DFT results

formula & system & theory & remark & log₁₀ of the uptake selectivity ratio, TiN(100) over HfO2, at 150 °C & log₁₀ of the uptake selectivity ratio, TiN(100) over HfO2, at 250 °C & log₁₀ of the uptake selectivity ratio, TiN(100) over HfO2, at 350 °C \\
\hline
bare TiN(100) vs. a-HfO2, σ(OH) = 6.7 nm⁻² & initial uptake of tetrakis(dimethylamido)hafnium after the inhibitor pyridine (100 Pa; a full layer wherever it stays), at 10 Pa precursor & transition-state theory on rev-vdW-DF2//r2SCAN+rVV10 (no better than guessing on published processes) & this method missed its lab check on sticking probabilities; first steps on ideal surfaces, not a film's selectivity; one patch of a glass that a learned potential made; this approach missed its lab check on selectivity; uptake on TiN(100) may be too low & -76.1 & -63.7 & -55.1 \\